Relaxed structures from a DFT study of Al on Zn's site at the threading mixed (a+c) dislocation in ZnO (P63mc)

They can include metastable forms and reference structures, such as a clean host or a free molecule. Learned potentials proposed many of the starting structures, and made any amorphous part.

The defect in the dipole's cell (AlO336Zn335), relaxed in r2SCAN:
672
Lattice="19.4025 -19.5811 2.2742 19.1206 19.5811 -3.3933 0 0 10.4225" pbc="T T T"
O 21.896 9.296 -1.963
O 17.09 12.112 -2.013
O 23.55 12.124 -1.99
O 20.34 12.105 -1.93
O 15.582 15.003 -1.948
Zn 28.359 7.494 -1.757
O 18.882 14.918 -1.818
O 22.125 14.927 -1.817
Zn 13.815 10.28 -1.666
Zn 26.726 10.254 -1.61
O 17.632 17.723 -1.584
O 20.856 17.714 -1.6
Zn 15.453 13.073 -1.461
Zn 26.9 4.732 -1.358
Zn 25.159 7.481 -1.423
Zn 17.018 10.211 -1.431
Zn 23.513 10.258 -1.389
Zn 25.178 13.06 -1.405
Zn 18.694 7.416 -1.316
Zn 21.954 7.452 -1.283
Zn 20.277 10.226 -1.332
Zn 18.708 13.014 -1.301
Zn 21.955 13.038 -1.284
Zn 17.241 15.813 -1.172
Zn 20.522 4.66 -1.109
Zn 23.747 4.674 -1.145
Zn 20.509 15.82 -1.123
Zn 28.898 2.083 -0.999
Zn 35.759 0.888 -0.925
Zn 32.562 1.264 -0.903
Zn 25.765 1.905 -0.901
Zn 19.262 18.612 -0.878
Zn 19.364 1.899 -0.829
Zn 22.568 1.895 -0.835
Zn 30.656 -0.528 -0.737
O 32.904 4.752 -0.644
Zn 24.535 -0.897 -0.519
Zn 27.705 -0.853 -0.532
O 8.45 1.939 -0.521
O 11.652 1.884 -0.541
Zn 34.599 3.741 -0.395
O 7.217 4.702 -0.291
Zn 26.576 -3.676 -0.168
Zn 13.013 0.56 -0.227
O 31.696 -4.414 -0.126
O 10.551 4.622 -0.133
O 9.028 7.474 -0.089
Zn 29.869 -3.576 0.024
Zn 3.647 0.912 0.032
Zn 6.846 0.93 0.008
Zn 10.028 0.876 -0.008
Zn 17.032 -3.744 0.146
O 29.891 4.763 0.05
O 10.695 10.317 0.052
Zn 28.378 -6.445 0.154
Zn 5.584 3.73 0.244
O 12.307 7.384 0.162
O 28.269 7.53 0.208
Zn 8.834 3.712 0.301
O 13.959 4.401 0.344
O 13.867 10.308 0.33
Zn 7.364 6.537 0.431
O 26.66 10.295 0.359
Zn 31.615 -6.342 0.469
Zn 12.127 3.571 0.507
Zn 31.583 3.982 0.478
O 15.473 7.361 0.478
O 25.122 7.484 0.545
O 15.498 13.123 0.53
O 12.346 -4.726 0.639
O 26.865 4.704 0.609
Zn 10.597 6.465 0.597
Zn 29.941 6.636 0.634
O 17.052 10.236 0.558
O 20.278 10.242 0.648
O 23.481 10.283 0.585
O 25.118 13.115 0.569
Zn 15.579 -6.573 0.688
O 33.805 -1.724 0.661
O 18.72 7.405 0.67
O 21.952 7.443 0.694
O 18.715 13.055 0.683
O 21.927 13.082 0.694
O 10.741 -7.49 0.804
O 17.254 4.546 0.769
O 23.754 4.642 0.83
Zn 12.232 9.276 0.789
Zn 28.33 9.387 0.82
O 17.256 15.88 0.818
Zn 14.007 -9.347 0.949
Zn 33.314 -3.655 0.889
O 20.54 4.619 0.876
Zn 13.827 6.322 0.93
O 20.483 15.881 0.861
Zn 14.047 -3.915 1.044
O 28.987 1.968 0.965
Zn 13.795 12.194 0.961
O 35.745 0.981 1.058
O 32.578 1.337 1.051
O 22.599 1.842 1.149
O 25.81 1.851 1.082
Zn 26.773 6.597 1.09
Zn 15.398 9.262 1.066
Zn 25.119 9.352 1.131
O 19.216 18.681 1.103
O 7.587 -7.469 1.188
Zn 12.421 -6.587 1.223
O 9.293 -4.689 1.21
O 30.623 -0.563 1.208
O 16.172 1.713 1.175
O 19.386 1.826 1.158
Zn 28.49 3.839 1.18
Zn 17.076 6.468 1.247
Zn 18.651 9.296 1.246
Zn 17.06 12.104 1.207
Zn 23.559 12.13 1.248
Zn 15.585 3.621 1.348
Zn 23.579 6.536 1.323
Zn 21.905 9.323 1.271
Zn 20.329 12.1 1.3
Zn 15.551 14.952 1.255
Zn 10.816 -9.338 1.409
O 27.718 -0.921 1.438
Zn 35.472 -0.949 1.445
Zn 20.345 6.521 1.37
Zn 18.867 14.881 1.404
Zn 22.112 14.905 1.415
O 6.192 -4.637 1.47
O 11.325 -1.949 1.511
O 14.921 -1.387 1.546
O 21.353 -0.965 1.491
O 24.562 -0.958 1.462
Zn 18.904 3.722 1.548
Zn 25.37 3.736 1.481
O 18.127 -1.025 1.553
Zn 32.497 -0.656 1.61
Zn 22.165 3.731 1.576
O 34.527 3.862 1.559
Zn 17.63 17.649 1.631
Zn 20.839 17.673 1.628
Zn 9.246 -6.573 1.704
O 8.158 -1.825 1.653
O 12.97 0.585 1.729
Zn 10.943 -3.838 1.761
O 23.36 -3.753 1.779
O 26.627 -3.746 1.824
O 4.952 -1.835 1.75
Zn 27.459 1.001 1.797
Zn 30.704 1.496 1.824
O 20.14 -3.761 1.859
Zn 17.83 0.903 1.92
Zn 21.005 0.943 1.892
Zn 24.221 0.949 1.859
Zn 34.229 1.953 1.871
O 20.128 -14.895 2.049
O 23.349 -14.887 1.961
O 21.906 -6.548 2.032
O 25.149 -6.538 2.003
O 29.959 -3.654 2.027
O 3.666 0.955 2.013
O 6.873 0.98 1.988
O 10.046 0.951 1.964
O 21.896 -12.119 2.118
O 25.144 -12.101 2.082
O 23.568 -9.329 2.1
O 26.832 -9.304 2.14
O 28.421 -6.478 2.141
O 16.969 -3.885 2.107
Zn 7.816 -3.714 2.086
Zn 29.383 -1.74 2.149
Zn 14.855 0.628 2.096
O 20.339 -9.346 2.213
O 18.695 -6.593 2.228
Zn 4.62 -3.724 2.229
Zn 22.97 -1.854 2.205
Zn 26.168 -1.846 2.206
O 5.606 3.776 2.228
O 16.964 -14.843 2.266
O 18.686 -12.1 2.297
Zn 19.772 -1.859 2.268
Zn 13.045 -1.451 2.332
Zn 9.82 -0.974 2.34
O 31.393 3.671 2.326
O 8.876 3.778 2.291
Zn 19.847 -18.703 2.361
Zn 16.587 -1.973 2.368
Zn 6.578 -0.923 2.426
O 7.384 6.575 2.414
O 17.115 -9.332 2.493
O 31.677 -6.325 2.473
Zn 21.772 -4.647 2.523
Zn 24.99 -4.633 2.493
Zn 3.352 -0.942 2.48
O 12.21 3.673 2.511
Zn 21.764 -15.883 2.554
O 15.484 -12.081 2.643
Zn 28.283 -4.555 2.618
Zn 33.065 4.667 2.606
O 10.638 6.502 2.585
O 29.857 6.537 2.602
Zn 18.581 -15.905 2.687
Zn 23.535 -13.06 2.68
Zn 25.201 -10.238 2.732
Zn 23.539 -7.445 2.675
Zn 26.779 -7.41 2.713
O 15.489 -6.548 2.652
Zn 18.635 -4.692 2.706
Zn 11.731 1.74 2.677
Zn 2.071 1.848 2.743
Zn 5.278 1.879 2.704
Zn 8.489 1.872 2.71
Zn 20.324 -13.079 2.785
Zn 21.982 -10.268 2.776
Zn 28.44 -10.231 2.832
Zn 20.353 -7.473 2.796
O 12.276 9.282 2.785
O 28.259 9.324 2.787
O 13.918 -9.308 2.914
Zn 30.029 -7.361 2.914
O 13.848 -3.669 2.9
O 33.395 -3.552 2.903
Zn 7.237 4.672 2.934
O 13.882 6.322 2.933
Zn 17.153 -13.047 3.043
Zn 18.782 -10.258 2.971
O 13.853 12.202 2.961
O 12.312 -12.051 3.122
Zn 17.167 -7.466 3.093
Zn 31.581 -4.41 3.053
Zn 10.535 4.579 3.078
O 26.702 6.514 3.061
Zn 9.006 7.468 3.13
O 15.44 9.249 3.062
O 25.079 9.313 3.101
O 12.33 -6.507 3.191
Zn 15.506 -4.658 3.198
O 28.365 3.688 3.153
O 17.112 6.43 3.237
O 18.667 9.284 3.231
O 21.894 9.299 3.248
O 17.081 12.127 3.199
O 23.549 12.126 3.221
Zn 15.595 -10.241 3.323
Zn 30.032 4.712 3.276
O 23.541 6.478 3.298
Zn 10.653 10.321 3.266
O 20.337 12.108 3.281
O 15.557 15.052 3.263
O 10.732 -9.282 3.376
O 35.426 -0.882 3.435
O 15.65 3.542 3.355
O 20.341 6.478 3.351
Zn 12.244 7.373 3.369
Zn 28.354 7.493 3.45
O 18.875 14.924 3.394
O 22.123 14.928 3.394
Zn 13.991 -12.99 3.486
O 25.298 3.647 3.456
O 18.912 3.655 3.538
Zn 13.846 4.4 3.525
Zn 13.815 10.289 3.544
Zn 14.004 -7.462 3.559
O 32.435 -0.602 3.562
O 22.131 3.659 3.558
Zn 26.725 10.254 3.601
O 17.613 17.727 3.62
O 20.85 17.714 3.611
O 9.16 -6.502 3.673
O 10.802 -3.704 3.726
Zn 15.413 7.353 3.689
Zn 15.445 13.101 3.743
Zn 12.409 -10.209 3.78
O 24.158 0.865 3.843
O 27.382 0.906 3.79
O 30.624 1.313 3.804
Zn 25.155 7.484 3.789
Zn 17.014 10.222 3.779
Zn 23.512 10.259 3.822
Zn 25.177 13.06 3.806
Zn 12.51 -4.671 3.888
Zn 33.797 -1.874 3.943
O 17.79 0.83 3.897
O 20.961 0.866 3.873
O 34.194 2.077 3.86
Zn 26.886 4.739 3.858
Zn 18.692 7.42 3.894
Zn 21.951 7.454 3.928
Zn 20.275 10.228 3.879
Zn 18.706 13.017 3.911
Zn 21.954 13.039 3.928
Zn 17.215 4.601 3.977
Zn 17.239 15.817 4.046
Zn 10.837 -7.445 4.05
O 7.727 -3.635 4.059
O 29.283 -1.891 4.138
O 14.777 0.575 4.056
Zn 20.519 4.663 4.102
Zn 23.741 4.678 4.067
Zn 20.508 15.82 4.089
O 4.564 -3.659 4.207
O 19.723 -1.933 4.247
O 22.924 -1.923 4.186
O 26.127 -1.921 4.188
Zn 28.897 2.09 4.204
O 19.851 -18.647 4.342
O 16.59 -2.1 4.344
O 12.961 -1.321 4.296
O 9.729 -0.883 4.327
Zn 35.746 0.889 4.257
Zn 32.528 1.264 4.297
Zn 25.761 1.912 4.311
Zn 19.255 18.61 4.331
Zn 7.628 -7.453 4.433
O 6.504 -0.849 4.407
Zn 30.648 -0.594 4.434
Zn 16.156 1.851 4.385
Zn 19.363 1.901 4.383
Zn 22.565 1.898 4.376
O 21.77 -15.838 4.533
Zn 9.325 -4.716 4.457
O 21.713 -4.692 4.498
O 24.962 -4.673 4.477
O 3.296 -0.876 4.46
O 28.293 -4.603 4.616
O 32.963 4.835 4.554
O 18.564 -15.844 4.662
O 23.534 -13.026 4.658
O 21.955 -10.253 4.749
O 25.203 -10.222 4.712
O 23.514 -7.455 4.652
O 26.79 -7.418 4.699
O 18.539 -4.753 4.673
Zn 6.189 -4.655 4.709
Zn 21.331 -0.893 4.719
Zn 24.526 -0.893 4.695
Zn 27.692 -0.846 4.68
O 2.014 1.905 4.721
O 5.23 1.934 4.684
O 8.449 1.938 4.69
O 11.652 1.884 4.67
O 20.3 -13.044 4.759
O 28.469 -10.215 4.821
O 20.291 -7.486 4.764
Zn 11.247 -2.072 4.752
Zn 14.893 -1.301 4.779
Zn 18.112 -0.913 4.776
Zn 34.61 3.765 4.796
O 18.727 -10.249 4.939
O 30.085 -7.361 4.914
Zn 8.122 -1.876 4.883
O 7.217 4.701 4.92
O 17.099 -13.006 5.008
Zn 23.338 -3.689 5.005
Zn 26.581 -3.679 5.036
Zn 4.926 -1.872 4.981
Zn 13.013 0.56 4.984
Zn 18.283 -17.744 5.115
O 17.073 -7.502 5.06
O 31.691 -4.395 5.084
Zn 20.142 -3.679 5.091
O 10.551 4.62 5.079
O 9.028 7.47 5.122
Zn 23.394 -14.918 5.194
Zn 25.133 -6.49 5.235
O 15.348 -4.766 5.153
Zn 29.865 -3.556 5.248
Zn 3.645 0.911 5.243
Zn 6.846 0.929 5.219
Zn 10.028 0.875 5.203
O 29.833 4.812 5.248
Zn 20.201 -14.934 5.287
Zn 25.155 -12.102 5.312
O 15.511 -10.26 5.288
Zn 23.58 -9.302 5.334
Zn 21.915 -6.494 5.267
O 10.694 10.309 5.263
O 13.893 -13.034 5.448
Zn 21.938 -12.122 5.356
Zn 26.816 -9.284 5.364
Zn 28.38 -6.442 5.362
Zn 17.032 -3.744 5.357
O 12.308 7.381 5.373
O 28.248 7.55 5.417
Zn 17.085 -14.891 5.516
Zn 18.764 -12.11 5.542
Zn 20.382 -9.318 5.455
O 13.896 -7.512 5.524
Zn 18.737 -6.533 5.472
Zn 5.585 3.728 5.455
Zn 8.834 3.71 5.512
O 13.868 10.302 5.54
Zn 31.579 4.2 5.625
O 13.96 4.4 5.556
Zn 7.364 6.535 5.643
O 26.653 10.303 5.569
O 12.318 -10.262 5.746
Zn 17.189 -9.335 5.735
Zn 31.612 -6.331 5.677
Zn 12.128 3.57 5.718
O 15.474 7.359 5.689
O 15.5 13.119 5.732
O 12.345 -4.727 5.85
O 26.855 4.704 5.826
Zn 10.597 6.464 5.808
Zn 29.921 6.681 5.846
O 25.117 7.485 5.758
O 17.053 10.235 5.768
O 23.478 10.284 5.796
O 25.114 13.118 5.78
Zn 15.584 -12.117 5.879
Zn 15.58 -6.574 5.898
O 18.72 7.405 5.881
O 21.95 7.443 5.905
O 20.277 10.243 5.859
O 18.715 13.056 5.894
O 21.926 13.082 5.905
O 10.741 -7.49 6.015
O 33.678 -1.595 6.03
O 17.255 4.545 5.98
O 23.752 4.64 6.042
Zn 12.233 9.272 6
Zn 28.324 9.403 6.034
O 17.253 15.885 6.033
Zn 33.282 -3.63 6.109
O 20.54 4.619 6.088
Zn 13.827 6.321 6.141
O 20.483 15.881 6.072
Zn 14.007 -9.348 6.159
O 35.762 0.988 6.24
O 29.029 1.961 6.184
Zn 13.799 12.187 6.171
Zn 14.047 -3.919 6.253
O 25.83 1.847 6.297
Zn 26.767 6.599 6.304
Zn 15.399 9.26 6.277
Zn 25.116 9.353 6.342
O 19.221 18.681 6.31
Zn 12.418 -12.101 6.369
O 7.587 -7.468 6.399
Zn 12.421 -6.588 6.434
O 9.292 -4.689 6.421
O 30.799 -0.928 6.354
O 32.585 1.133 6.352
O 16.174 1.713 6.386
O 19.39 1.826 6.37
O 22.607 1.842 6.361
Zn 28.481 3.84 6.386
Zn 17.06 12.102 6.416
Zn 17.077 6.467 6.459
Zn 23.576 6.535 6.535
Zn 18.651 9.296 6.457
Zn 21.903 9.323 6.483
Zn 20.329 12.101 6.511
Zn 23.558 12.131 6.459
Zn 15.555 14.94 6.472
Zn 10.814 -9.339 6.617
Zn 15.585 3.62 6.56
Zn 20.344 6.52 6.582
Zn 18.866 14.883 6.617
Zn 22.112 14.905 6.626
O 6.192 -4.636 6.681
O 11.326 -1.949 6.722
O 21.36 -0.963 6.703
O 24.577 -0.956 6.676
O 27.77 -0.927 6.659
Zn 35.487 -0.923 6.659
Zn 25.365 3.731 6.693
O 14.923 -1.384 6.758
O 18.131 -1.024 6.764
Al 32.418 -0.597 6.841
Zn 18.904 3.721 6.759
Zn 22.163 3.73 6.788
O 34.512 3.841 6.753
Zn 20.841 17.673 6.84
Zn 9.246 -6.573 6.915
O 8.157 -1.825 6.864
O 12.97 0.586 6.94
Zn 17.636 17.653 6.853
Zn 10.943 -3.838 6.973
O 23.361 -3.75 6.989
O 26.626 -3.748 7.03
O 4.949 -1.835 6.962
Zn 27.486 0.998 7.008
O 18.214 -17.676 7.091
O 20.142 -3.758 7.069
Zn 17.832 0.904 7.131
Zn 21.01 0.944 7.103
Zn 24.232 0.951 7.07
Zn 30.766 1.789 7.065
Zn 34.264 1.938 7.065
O 23.35 -14.889 7.172
O 21.907 -6.545 7.243
O 25.148 -6.537 7.216
O 3.666 0.955 7.224
O 6.872 0.98 7.199
O 10.046 0.95 7.176
O 20.132 -14.896 7.26
O 21.899 -12.119 7.329
O 25.144 -12.104 7.293
O 23.569 -9.328 7.311
O 26.829 -9.312 7.349
O 16.971 -3.882 7.318
Zn 7.816 -3.715 7.297
O 29.942 -3.717 7.257
Zn 14.856 0.63 7.308
O 20.344 -9.341 7.424
O 18.7 -6.586 7.439
O 28.414 -6.502 7.35
Zn 4.62 -3.724 7.441
Zn 22.979 -1.85 7.416
Zn 26.189 -1.842 7.407
Zn 29.393 -1.798 7.386
O 31.399 3.704 7.443
O 5.605 3.776 7.44
O 16.987 -14.831 7.481
O 18.697 -12.092 7.509
Zn 19.777 -1.856 7.479
Zn 13.046 -1.451 7.543
O 8.875 3.777 7.503
Zn 19.841 -18.701 7.57
Zn 16.589 -1.97 7.578
Zn 9.82 -0.974 7.551
Zn 6.576 -0.923 7.637
O 7.383 6.575 7.626
O 17.127 -9.318 7.701
O 31.678 -6.345 7.68
Zn 21.774 -4.644 7.734
Zn 24.989 -4.63 7.704
Zn 3.349 -0.943 7.691
O 12.209 3.672 7.722
Zn 21.767 -15.885 7.765
O 15.512 -12.048 7.844
Zn 28.261 -4.587 7.832
Zn 33.094 4.656 7.838
O 10.637 6.501 7.796
O 29.863 6.537 7.811
Zn 18.588 -15.909 7.901
Zn 23.535 -13.062 7.892
Zn 25.199 -10.243 7.944
Zn 23.539 -7.445 7.886
Zn 26.77 -7.422 7.926
O 15.492 -6.542 7.863
Zn 18.638 -4.687 7.918
Zn 11.731 1.739 7.889
Zn 5.278 1.879 7.916
Zn 8.489 1.871 7.921
Zn 20.328 -13.08 7.996
Zn 21.984 -10.268 7.987
Zn 28.438 -10.235 8.043
Zn 20.355 -7.469 8.007
Zn 2.073 1.847 7.954
O 12.274 9.279 7.997
O 28.261 9.323 8
O 13.922 -9.3 8.125
Zn 30.027 -7.371 8.125
O 13.848 -3.667 8.109
O 33.39 -3.579 8.102
Zn 7.236 4.672 8.145
O 13.882 6.32 8.144
Zn 18.788 -10.252 8.183
O 13.854 12.19 8.173
Zn 17.164 -13.035 8.254
O 12.315 -12.04 8.338
Zn 17.173 -7.455 8.305
Zn 31.574 -4.439 8.271
Zn 10.534 4.578 8.29
O 26.709 6.511 8.274
Zn 9.005 7.467 8.341
O 15.441 9.244 8.274
O 25.082 9.31 8.313
O 12.33 -6.503 8.402
Zn 15.507 -4.652 8.409
O 28.395 3.691 8.358
O 17.113 6.428 8.449
O 18.672 9.277 8.442
Zn 15.608 -10.215 8.536
Zn 30.052 4.729 8.512
O 23.545 6.475 8.51
Zn 10.652 10.318 8.478
O 10.728 -9.275 8.585
O 35.454 -0.861 8.63
O 32.447 -0.613 8.62
O 15.65 3.541 8.567
O 20.344 6.475 8.562
Zn 12.243 7.37 8.581
Zn 14.025 -12.919 8.708
O 25.309 3.645 8.668
O 18.914 3.654 8.75
Zn 13.845 4.399 8.736
Zn 14.006 -7.454 8.77
O 22.136 3.658 8.77
O 9.158 -6.499 8.884
O 10.802 -3.703 8.937
Zn 15.413 7.349 8.901
Zn 12.409 -10.192 8.988
O 27.389 0.9 8.994
O 30.65 1.337 8.972
O 34.225 2.068 9.033
Zn 12.511 -4.667 9.1
Zn 33.833 -1.894 9.107
O 17.79 0.83 9.108
O 20.963 0.864 9.084
O 24.161 0.862 9.052
Zn 17.216 4.599 9.189
Zn 10.837 -7.439 9.262
O 7.726 -3.633 9.27
O 14.777 0.575 9.268
O 4.562 -3.658 9.418
O 22.929 -1.923 9.396
O 26.14 -1.921 9.388
O 29.341 -1.876 9.372
O 19.724 -1.934 9.458
O 12.961 -1.321 9.507
O 9.729 -0.882 9.538
O 19.853 -18.648 9.551
Zn 7.625 -7.447 9.645
O 16.59 -2.1 9.555
O 6.504 -0.847 9.618
Zn 16.157 1.85 9.596
O 21.768 -15.839 9.745
Zn 9.325 -4.713 9.669
O 21.712 -4.692 9.709
O 24.962 -4.671 9.688
O 3.297 -0.875 9.671
O 28.286 -4.604 9.83
O 18.561 -15.846 9.876
O 23.532 -13.026 9.87
O 25.201 -10.222 9.924
O 23.513 -7.455 9.863
O 26.789 -7.419 9.913
O 18.537 -4.754 9.885
Zn 6.188 -4.653 9.921
Zn 21.334 -0.894 9.93
O 2.017 1.906 9.932
O 5.23 1.936 9.895
O 20.296 -13.045 9.971
O 21.953 -10.253 9.961
O 28.467 -10.216 10.032
O 20.288 -7.488 9.976
Zn 11.247 -2.07 9.963
Zn 14.893 -1.301 9.989
Zn 18.112 -0.914 9.987
O 30.082 -7.364 10.127
Zn 8.122 -1.875 10.095
O 17.09 -13.015 10.221
O 18.722 -10.254 10.152
Zn 23.336 -3.689 10.218
Zn 4.926 -1.871 10.192
Zn 18.292 -17.745 10.331
O 17.071 -7.505 10.272
Zn 20.14 -3.68 10.303
Zn 23.393 -14.919 10.406
Zn 25.131 -6.489 10.445
O 15.346 -4.765 10.364
Zn 20.199 -14.934 10.499
Zn 25.154 -12.103 10.524
O 15.508 -10.268 10.502
Zn 23.578 -9.302 10.545
Zn 21.913 -6.495 10.479
Zn 21.935 -12.122 10.567
Zn 26.814 -9.286 10.577
Zn 17.073 -14.903 10.724
O 13.892 -13.049 10.667
Zn 20.378 -9.321 10.666
O 13.896 -7.512 10.734
Zn 18.735 -6.535 10.685
Zn 18.758 -12.115 10.753
Zn 17.186 -9.337 10.949
O 12.319 -10.26 10.953
Zn 15.585 -12.121 11.103
Zn 12.423 -12.096 11.581
O 18.22 -17.677 12.307
